First-principles data

Compound, System, Functional, Remark, Vertical emission energy if radiative (hole capture at charge +2) [eV]
monoclinic hafnium oxide, "B_{i}, net spin moment: 0 μB for charge +3, 1 μB for charge +2, metastable defect configuration for charge +2", r²SCAN, one charge is never the lowest (negative U); the host also self-traps holes; such energies were too low in their lab check, 3.16